Co5Cr (Cmmm), using the CrRh5 cell parameters | r²SCAN | net moment 2.1 μB/atom
FePt3Cd2 (P4/mmm) | HSE12s | net moment 0.7 μB/atom
In4Fe3 (C2/m), under an applied pressure of 16 GPa | SCAN+rVV10 | net moment 0.0 μB/atom
Fe2S3N (Pm) | r2SCAN+rVV10 | net moment 0.2 μB/atom
H2V2O5 (C2/m), -1.2% biaxial strain in the (001) plane | r²SCAN | net moment 0.2 μB/atom
L12 Fe3Ge, FM configuration | r²SCAN | net moment 1.9 μB/atom; vs expt.: Fe3Ge (cubic L1_2 (ε1), Pm-3m): saturation moment per atom 1.65 μB (0 K)
GdI3O9 (P21/c) | revPBE0 | net moment 0.5 μB/atom
V5Sr2Ba3O14 (P1) | r²SCAN | net moment 0.3 μB/atom
NbCo2Pb (Fm-3m), on the lattice of NbCo2Sn | GGA-PBEsol | net moment 0.4 μB/atom
Co4FeZr (F-43m) | HISS | net moment 1.4 μB/atom
Pd2FeMn (I4/mmm) | r2SCAN-L (remark: not the ground state) | net moment 2.0 μB/atom
Ni2Au3Sr (P6/mmm) | r²SCAN | net moment 0.1 μB/atom
AgCuTiF8 (P3m1), under an applied pressure of 16 GPa | HSEsol (remark: doubtful) | net moment 0.1 μB/atom
NiCoFe5Mn (Immm), biaxial ε∥ = +3%, (001) plane | r²SCAN | net moment 2.4 μB/atom
CuS2O7 (P-1) | HSE | net moment 0.1 μB/atom
TiTa2HfO8 (P2/m) | vdW-DF2 | net moment 0.1 μB/atom
Al5CoMn4 (P4/mmm), biaxial ε∥ = +1%, (001) plane | SCAN | net moment 1.1 μB/atom
FeAg2 (Pnma) | OFR2 | net moment 0.9 μB/atom
CoCr3 (Pm-3n), -1.6% axial strain in the [001] direction | LDA | net moment 0.1 μB/atom
Tm3PbB (Pm-3m) | HSE | net moment 1.2 μB/atom
IrRhMnHf (P-42m), using the HfMnRhFe cell parameters | GGA-PBEsol | net moment 1.1 μB/atom
Cr2PdTe4 (C2/m) | rMS-RPBEl (remark: not the ground state) | net moment 0.8 μB/atom
Cr2MnSiSe6 (R3), (0001)-plane biaxial strain: +2%, cell clamped out of plane | GGA-PBEsol | net moment 0.9 μB/atom
Sn3Au3CoIn2 (P3m1), using the In2AgAu3Sn3 cell parameters | r2SCAN+rVV10 | net moment 0.2 μB/atom
Tm3PbGe (Pm-3m) | MVS | net moment 1.0 μB/atom
Al2V (I4/mmm) | r²SCAN (remark: not the ground state) | net moment 0.3 μB/atom
cubic perovskite TlNiF3 (Pm-3m), +1% biaxial strain in the (110) plane | r2SCAN+rVV10 | net moment 0.0 μB/atom; vs expt.: unstrained TlNiF3 (6H, P63/mmc): saturation moment per atom 0.084 μB (77 K)
D03 triiron silicide, -4.5% axial strain in the [111] direction | GGA-PBEsol | net moment 1.1 μB/atom; vs expt.: unstrained Fe3Si (DO3, Fm-3m): saturation moment per atom 1.2 μB (extrapolated to 0 K)
LaCmBr3Cl3 (P-6), -1.5% uniaxial strain along [11-20] | r²SCAN | net moment 0.9 μB/atom
Cr2V5Ti (I4/mmm), using the TiV5W2 cell parameters | GGA-PBEsol | net moment 0.0 μB/atom
MnK2S2 (Ibam), +1.5% strain along the [100] axis, no transverse cell relaxation | GGA-PBEsol | net moment 1.0 μB/atom
BiAgCuF8 (Cm), -0.75% axial strain in the [100] direction | HSE | net moment 0.1 μB/atom